Simulation summary

According to PET-OMat-S (machine-learned potential), CdMg$_{2}$Se$_{2}$Te (Cmc2$_{1}$) (-3% uniaxial deformation along [100]) has an E$_{strain}$ of 3.698 meV per atom and an applied uniaxial stress (σ > 0 for tension) of -1.309 GPa. At the SevenNet-0 (machine-learned potential) level, Al$_{4}$N$_{2}$PSb (Pm) (+1% uniaxial deformation along [001]) shows an atomic volume of 16.5 Å^3/atom. At the EAM (force field) level, Al$_{2}$CuNi$_{2}$ (P3m1) shows an atomic volume of 15.0 Å^3/atom. At the MACE-MPA-0 (machine-learned potential) level, YAgAs (P63/mmc) shows an atomic volume of 21.6 Å^3/atom.